Simulation summary

r²SCAN+rVV10 run on 180° DW on (213̄0) in wurtzite-type LiI, an IDB* with a kink every 2½ cells, whose step moves those kinks finished: mean bond length of Li (inside a domain) = 2.752 Å, mean bond length of Li (at the wall) = 2.753 Å, mean bond length of Li (at the moving wall's transition state) = 2.747 Å